freestanding (111)-oriented monoclinic HfO2 (P21/c) thin film with a thickness of 6 cation layers, no adsorbates, 1 La substituting for Hf and 1 H_i per 49 Å² supercell, dopants in the outermost cation plane by one-shot HSE06 on r2SCAN+rVV10 orbitals and geometries (remark: not checked against measurements; the k-mesh can miss a band edge) -> dopant-side surface ionization potential 6.94 eV, energy from the valence band maximum to the vacuum level at the far face 7.93 eV, surface electron affinity on the side of the slab closer to the dopants 1.20 eV, χ (surface far from the dopants) 2.18 eV, calculated energy gap (counting any surface states) 5.7 eV
freestanding Hf0.5Zr0.5O2 membrane with (101) faces and 6 cation layers, derived from the tetragonal P42/nmc polymorph, hkl referred to a 3.6×3.6×5.2 Å cell, Hf/Zr alternating planes, clean surfaces, 2 Dy substituting Hf and 1 O vacancy per 45 Å², dopants in the topmost cation layer by one-shot HSE06 on r2SCAN+rVV10 orbitals and geometries (remark: not checked against measurements; the doped film is only metastable; the k-mesh can miss a band edge; 4f levels left out) -> dopant-side surface ionization potential 7.68 eV, energy from the valence band maximum to the vacuum level at the far face 7.81 eV, surface electron affinity on the side of the slab closer to the dopants 2.13 eV, χ (surface far from the dopants) 2.26 eV, calculated energy gap (counting any surface states) 5.5 eV
freestanding (001)-oriented monoclinic ZrO2 (P21/c) thin film with a thickness of 6 cation layers, 2×1 cell, bare, 1 Sn_Zr per 54 Å² cell, dopants in the middle layers by r2SCAN+rVV10 (remark: not checked against measurements; the k-mesh can miss a band edge) -> depth of the valence band maximum below the higher of the two surface vacuum levels 8.15 eV, ionization potential (IP) at the face with the lower vacuum level 7.95 eV, χ (face with higher E_vac) 4.12 eV, electron affinity of the surface with the lower vacuum level 3.93 eV, calculated energy gap (counting any surface states) 4.0 eV
a free-standing (101) film of 3 cation layers cut from tetragonal (P42/nmc) Hf0.5Zr0.5O2, indexed on a 3.6 × 3.6 × 5.2 Å cell, Hf and Zr in alternate planes, in-plane lattice relaxed, with areas as cut, bare by HSE06 on r2SCAN+rVV10 geometries (remark: not checked against measurements; the k-mesh can miss a band edge) -> depth of the valence band maximum below the higher of the two surface vacuum levels 8.16 eV, ionization potential (IP) at the face with the lower vacuum level 8.13 eV, χ (face with higher E_vac) 2.54 eV, electron affinity of the surface with the lower vacuum level 2.51 eV
a free-standing (001) film of 6 cation layers cut from monoclinic (P21/c) Hf0.5Zr0.5O2, Hf and Zr in alternate planes, 2×1 cell, bare, doped with 2 Sc for Hf and 1 O vacancy per 53 Å² cell, dopants in the second cation layer at the face with the lower vacuum level before doping by r2SCAN+rVV10 (remark: not checked against measurements; the k-mesh can miss a band edge) -> IP (face with the higher vacuum level prior to doping) 8.13 eV, ionization energy of the face with the lower pre-doping vacuum level 8.08 eV, electron affinity on the side that had the higher vacuum level in the undoped film 4.36 eV, χ, face with the lower vacuum level pre-doping 4.31 eV, calculated energy gap (counting any surface states) 3.8 eV
a free-standing (011) film of 8 cation layers cut from polar orthorhombic (Pca21) ZrO2, polar axis c, at -1.5% biaxial strain, bare by HSE06 on r2SCAN+rVV10 geometries (remark: this method missed its lab check; it may have no barrier to the lower form; only metastable; the k-mesh can miss a band edge) -> ionization energy from the bulk VBM at the positive polar surface 6.27 eV, ionization energy from the bulk VBM at the negative polar surface 8.22 eV
freestanding (110)-oriented rutile GeO2 (P42/mnm) film 4 cation layers thick, (2×1) cell, peroxide-type oxygen coverage of 1 added O per 36 Å² on each side by one-shot HSE06 on r2SCAN+rVV10 orbitals and geometries (remark: this method missed its lab check; the k-mesh can miss a band edge) -> IE from the bulk valence band edge (two-face mean) 9.56 eV
freestanding (-111)-oriented monoclinic HfO2 (P21/c) thin film with a thickness of 6 cation layers, clean surfaces, 2 Y substituting for Hf and 1 O vacancy per 44 Å² cell, dopants in the subsurface (second) cation layer by one-shot HSE06 on r2SCAN+rVV10 orbitals and geometries (remark: not checked against measurements; includes a move of the O vacancy to the surface; the k-mesh can miss a band edge) -> dopant-side surface ionization potential 6.75 eV, energy from the valence band maximum to the vacuum level at the far face 7.59 eV, surface electron affinity on the side of the slab closer to the dopants 1.62 eV, χ (surface far from the dopants) 2.46 eV, calculated energy gap (counting any surface states) 5.1 eV
unsupported 6-cation-layer slab model of the (100) surface of cubic fluorite CeO2 (Fm-3m), 1 O replaced by 2 F apiece on each surface per 29 Å² cell by HSE06 on r2SCAN+rVV10 geometries (remark: not checked against measurements; the k-mesh can miss a band edge) -> ionization energy averaged over both surfaces 8.68 eV, depth of the conduction band minimum below the vacuum level, averaged over both faces 5.13 eV, calculated energy gap (counting any surface states) 3.5 eV
a free-standing (-101) film of 8 cation layers cut from monoclinic (P21/c) HfO2, with 3 HCl taken up on each face per 35 Å² cell by r2SCAN+rVV10 (remark: the same calculation in HSE06 missed its lab check; some molecules are loosely bound and turn easily; sensitive to the arrangement of H; the k-mesh can miss a band edge) -> IE from the bulk valence band edge (two-face mean) 8.79 eV
freestanding (110)-oriented rutile SnO2 (P42/mnm) film 6 cation layers thick, 2×1 cell, bare, 2 Al and 1 V_O per 43 Å² cell with Al substituted for Sn, dopants in the outermost cation layer by one-shot HSE06 on r2SCAN+rVV10 orbitals and geometries (remark: not checked against measurements; the k-mesh can miss a band edge) -> dopant-side surface ionization potential 8.68 eV, energy from the valence band maximum to the vacuum level at the far face 8.62 eV, surface electron affinity on the side of the slab closer to the dopants 6.24 eV, χ (surface far from the dopants) 6.19 eV, calculated energy gap (counting any surface states) 2.4 eV
freestanding (-111)-oriented monoclinic Hf0.5Zr0.5O2 (P21/c) thin film with a thickness of 6 cation layers, Hf and Zr in alternate planes, with 2 H2O taken up on each face, doped with 2 Gd for Hf and 1 O vacancy per 44 Å² cell, dopants in the middle layers by r2SCAN+rVV10 (remark: not checked against measurements; sensitive to the arrangement of H; the k-mesh can miss a band edge; 4f levels left out) -> IP (face with the higher vacuum level prior to doping) 6.63 eV, ionization energy of the face with the lower pre-doping vacuum level 6.13 eV, electron affinity on the side that had the higher vacuum level in the undoped film 2.78 eV, χ, face with the lower vacuum level pre-doping 2.27 eV, calculated energy gap (counting any surface states) 3.9 eV
freestanding Hf0.5Zr0.5O2 membrane with (101) faces and 6 cation layers, derived from the tetragonal P42/nmc polymorph, indexed on a 3.6 × 3.6 × 5.2 Å cell, Hf and Zr in alternate planes, with 2 H2O taken up on each face, doped with 1 Ge for Hf per 45 Å² cell, dopants in the second cation layer at the face with the higher vacuum level before doping by one-shot HSE06 on r2SCAN+rVV10 orbitals and geometries (remark: not checked against measurements; sensitive to the arrangement of H; the k-mesh can miss a band edge) -> IP (face with the higher vacuum level prior to doping) 7.86 eV, ionization energy of the face with the lower pre-doping vacuum level 7.61 eV, electron affinity on the side that had the higher vacuum level in the undoped film 1.91 eV, χ, face with the lower vacuum level pre-doping 1.66 eV, calculated energy gap (counting any surface states) 6.0 eV
a free-standing (111) film of 6 cation layers cut from monoclinic (P21/c) HfO2, bare, doped with 2 Al for Hf and 1 O vacancy per 49 Å² cell, dopants in the second cation layer by one-shot HSE06 on r2SCAN+rVV10 orbitals and geometries (remark: not checked against measurements; the k-mesh can miss a band edge) -> dopant-side surface ionization potential 7.75 eV, energy from the valence band maximum to the vacuum level at the far face 7.93 eV, surface electron affinity on the side of the slab closer to the dopants 2.03 eV, χ (surface far from the dopants) 2.22 eV, calculated energy gap (counting any surface states) 5.7 eV
freestanding (110)-oriented rutile TiO2 (P42/mnm) film 6 cation layers thick, 2×1 lateral cell (38 Å²), no adsorbates, 1 substitutional Si at Ti sites, dopants in cation layer 1 from the surface by r2SCAN+rVV10 (remark: not checked against measurements; the k-mesh can miss a band edge) -> dopant-side surface ionization potential 7.68 eV, energy from the valence band maximum to the vacuum level at the far face 7.59 eV, surface electron affinity on the side of the slab closer to the dopants 5.35 eV, χ (surface far from the dopants) 5.26 eV, calculated energy gap (counting any surface states) 2.3 eV